{"formula": "ε-InSe", "sg": "P-6m2", "xc": "PBE+D3(BJ)", "E_form [eV per atom]": -0.48, "expt.": "InSe (phase not stated): formation enthalpy = -118 kJ/mol (powder, 298.15 K, uncertainty 13 kJ/mol, auxiliary data not documented, oxygen combustion calorimetry)"}
{"formula": "NbMoS2Se2", "sg": "Pm", "xc": "MACE-MPA-0 (machine-learned potential)", "remark": "doubtful: it includes the strain energy of another functional's geometry", "E_form [eV per atom]": -0.83}
{"formula": "In2AlPAs2", "sg": "Cm", "xc": "PBE", "E_form [eV per atom]": -0.33}
{"formula": "In3PAs2", "sg": "C2", "xc": "SevenNet-l3i5+D3(BJ) (machine-learned potential)", "E_form [eV per atom]": -0.18}